Calculated properties

β-Si$_{3}$N$_{4}$ [No. 176], $\mathrm{Si_{i}}$, charge -2, Cs symmetry, atom: the defect's Si, with 2 N and 4 Si as neighbours | HSE06 at r2SCAN's lattice | highest single-atom vibrational wavenumber with all other atoms frozen: 424 cm-1
baddeleyite-type HfO$_{2}$, ($\mathrm{Ta_{Hf}}$ + $\mathrm{H_{i}}$) complex, charge 0, C1 symmetry, atom: the defect's H, with 1 Ta, 2 O and 1 Hf as neighbours | DFT-r2SCAN | highest single-atom vibrational wavenumber with all other atoms frozen: 1928 cm-1 | single-atom vibrational frequency along the axis of intermediate stiffness with all other atoms frozen: 1257 cm-1 | single-atom vibrational frequency in the softest direction with all other atoms frozen: 977 cm-1
4H-SiC, ($\mathrm{N_{C}}$ + $\mathrm{V_{Si}}$) complex, 4H polytype, charge -2, C1 but nearly Cs symmetry, atom: the defect's N, with 3 Si as neighbours | PBEsol at r2SCAN's lattice | highest single-atom vibrational wavenumber with all other atoms frozen: 758 cm-1
low quartz (SiO$_{2}$), ($\mathrm{As_{Si}}$ + $\mathrm{O_{i}}$) complex, charge 0, C1 symmetry, atom: the defect's O, with 1 As and 3 O as neighbours | HSE06 at r2SCAN's lattice | highest single-atom vibrational wavenumber with all other atoms frozen: 706 cm-1
α-Al2O3 [R-3c], N on O's site, charge 0, C2 symmetry, atom: the defect's N, with 4 Al as neighbours | PBEsol at r2SCAN's lattice | highest single-atom vibrational wavenumber with all other atoms frozen: 690 cm-1
wurtzite GaN [P63mc], As on N's site next to interstitial H, charge +1, Cs symmetry, atom: the defect's H, with 1 N and 1 Ga as neighbours | DFT-r2SCAN | highest single-atom vibrational wavenumber with all other atoms frozen: 3036 cm-1 | single-atom vibrational frequency along the axis of intermediate stiffness with all other atoms frozen: 1118 cm-1 | single-atom vibrational frequency in the softest direction with all other atoms frozen: 778 cm-1
Si, ($\mathrm{Au_{Si}}$ + $\mathrm{B_{Si}}$) complex, charge 0, Cs but nearly C3v symmetry, atom: the defect's B, with 3 Si and 1 Au as neighbours | DFT-r2SCAN (remark: the ground state's spin is unsure; a nearby empty level may soften the modes too much; another spin is lower in r2SCAN) | highest single-atom vibrational wavenumber with all other atoms frozen: 583 cm-1 | single-atom vibrational frequency along the axis of intermediate stiffness with all other atoms frozen: 546 cm-1 | single-atom vibrational frequency in the softest direction with all other atoms frozen: 417 cm-1
AlN, ($\mathrm{Ti_{Al}}$ + $\mathrm{H_{i}}$) complex, charge 0, Cs symmetry, atom: the defect's H, with 1 Ti and 2 Al as neighbours | DFT-r2SCAN | highest single-atom vibrational wavenumber with all other atoms frozen: 1814 cm-1 | single-atom vibrational frequency along the axis of intermediate stiffness with all other atoms frozen: 1435 cm-1 | single-atom vibrational frequency in the softest direction with all other atoms frozen: 1233 cm-1
diamond (C), ($\mathrm{Be_{C}}$ + $\mathrm{H_{i}}$) complex, charge -1, Cs symmetry, atom: the defect's H, with 1 C and 1 Be as neighbours | DFT-r2SCAN | highest single-atom vibrational wavenumber with all other atoms frozen: 2768 cm-1 | single-atom vibrational frequency along the axis of intermediate stiffness with all other atoms frozen: 1907 cm-1 | single-atom vibrational frequency in the softest direction with all other atoms frozen: 980 cm-1